| Formula | Symmetry | System | Method | Volume [Å³ per atom] |
|---|---|---|---|---|
| MgCdZn2Te3S | Cm | - | DFT-LDA | 27.6 |
| Si4C3Ge | I-42m | +1.6% uniaxial strain along [001] | DFT (PBEsol) | 12.6 |
| MgVI₄ | R3̄m | +1.2% [112̄0] uniaxial strain | r2SCAN+D3(BJ) | 33.6 |
| Mo₂CuRh | I4/mmm | - | HSE06 hybrid DFT | 13.9 |
| BaSrIn2O6 | Fm-3m | - | r2SCAN meta-GGA | 14.6 |
| LaOsSi₃ | I4mm | - | WC | 18.1 |
| BeZn₂STe₂ | P6₃mc | +1.5% (112̄0) biaxial strain | DFT (PBEsol) | 23.4 |
| InAl₅P₄Sb₂ | P3m1 | - | r2SCAN meta-GGA | 24.0 |